Computed values

N12 run on orthorhombic In4NP3 (#25), neutral In vacancy defect (next to 1 N), 32-atom cell finished: computed E_LUMO − E_HOMO = 0.000 eV
r2SCAN run on RuCo2PtAl4, (11-20) film, about 8 Å thick ({110} on the underlying cubic axes), with Si for the outermost Al finished: computed energy gap = 0.00 eV
BEEF-vdW run on purple plague (AuAl2), substitutional Nb impurity at the Au site, 1 in 8 finished: mean density of states in a window of roughly ±0.4 eV centred on E_F = 0.307 states/eV per atom
LDA run on tetragonal NbSiSe (#129) finished: computed energy gap = 0.00 eV
HSE03 run on cubic PtAg3 (#221) finished: mean density of states in a window of roughly ±0.2 eV centred on E_F = 0.261 states/eV per atom, mean Fermi speed = 10.94 10⁵ m/s
PBEsol run on Y8C4Bi (C2/m) finished: mean density of states in a window of roughly ±0.4 eV centred on E_F = 0.727 states/eV per atom
r2SCAN run on orthorhombic Ag3TeSe4(110) surface (#31), 11.0 Å film finished: E_vac − E_VBM = 5.48 eV
MACE-MPA-0 (machine-learned potential) run on tetragonal Cu2InMnSe4 (#121), substitutional Ni impurity at the Mn site, 1 in 4 finished: substitution energy = 0.87 eV
r2SCAN run on trigonal W3Se2Te4 (#156), substitutional Sb impurity at the Se site (site 2 of 2), 1 in 8 finished: computed largest energy gap near the Fermi level = 0.714 eV, computed E_LUMO − E_HOMO = 0.000 eV
MS-B86bl run on tetragonal Mg2La3In(101) surface (#123), 14.8 Å film finished: E_vac − E_F = 2.74 eV
PBEsol run on tetragonal La2Ir4Sn3Sb (#115), neutral Sn vacancy defect (4-fold site), 30-atom cell finished: mean density of states in a window of roughly ±0.4 eV centred on E_F = 0.565 states/eV per atom
HISS run on monoclinic LaYSiO5 (#7), substitutional Sb impurity at the Si site (site 1 of 2), 1 in 4 (remark: doubtful) finished: computed largest energy gap near the Fermi level = 2.288 eV